amorphous ternary oxide containing gallium and zinc in a mole ratio of 2 to 1, Ga atom (bonded to 4 O at 1.82 to 1.90 Å) (the 2nd highest in coupling of 4 such), defect-free, quenched sample 7 by r²SCAN with semicore states (remark: such values missed their lab check; a learned potential made the glass) => ⁷¹Ga quadrupolar coupling constant C_Q 17.3 MHz
amorphous ternary oxide containing gallium and zinc in a mole ratio of 5 to 1, Ga atom (bonded to 4 O; 2.89 Å from the defect) at an O vacancy holding one H (charge +1; as H on metal; the missing O was bonded to 3 Ga; nearest metals Ga at 1.9 Å, Ga at 2.0 Å, Ga at 2.1 Å, Ga at 3.0 Å and Ga at 3.5 Å) by HSE06 on r²SCAN geometries (remark: such values missed their lab check; a learned potential made the glass; the sign means little, as η is near 1) => ⁷¹Ga quadrupolar coupling constant C_Q 8.9 MHz
amorphous phase of In-Ga-Zn-O with 1:3:2 cation stoichiometry, Ga atom (bonded to 4 O; to 5 O without the defect; 2.42 Å from the defect) at an O vacancy (charge +2; the missing O was bonded to 1 In, 2 Ga and 1 Zn; nearest metals In at 2.1 Å, Zn at 2.3 Å, Ga at 2.4 Å, Ga at 2.4 Å and In at 2.8 Å) by r2SCAN meta-GGA (remark: such values missed their lab check; a learned potential made the glass) => ⁷¹Ga quadrupolar coupling constant C_Q -11.3 MHz, asymmetry parameter of the nuclear quadrupole interaction 0.60
amorphous Ga₂O₃, Ga atom (bonded to 4 O; 2.60 Å from the defect) at an O vacancy holding two H (charge 0; as two H on metals; the missing O was bonded to 3 Ga; nearest metals Ga at 1.9 Å, Ga at 2.2 Å, Ga at 2.6 Å, Ga at 2.7 Å and Ga at 2.9 Å) by r2SCAN meta-GGA (remark: such values missed their lab check; a learned potential made the glass; the sign means little, as η is near 1) => ⁷¹Ga quadrupolar coupling constant C_Q 30.9 MHz, asymmetry parameter of the nuclear quadrupole interaction 0.92